Calculated properties

Q: What does r2SCAN meta-GGA give for an O atom (bonded to 2 In and 1 Zn; to 2 In and 2 Zn without the defect; 2.99 Å from the defect) at an O vacancy holding one H (charge +1; as H on metal; the missing O was bonded to 1 In, 1 Ga and 2 Zn; nearest metals Zn at 1.6 Å, In at 2.2 Å, Zn at 2.6 Å, Ga at 3.1 Å and In at 3.4 Å) in amorphous InGaZnO4 cooled from the melt at 270 K/ps (remark: not checked against measurements; a learned potential made the glass; includes a lasting rearrangement of the glass; without the cell's charged background, about 0.2 eV higher per unit of positive charge; with the core hole its sign may differ)?
A: The O 1s BE shift (initial state only) vs. mean O BE of the defect-free film is -0.99 eV and the O 1s BE shift (initial state only, same atom, defective minus pristine) is -0.61 eV.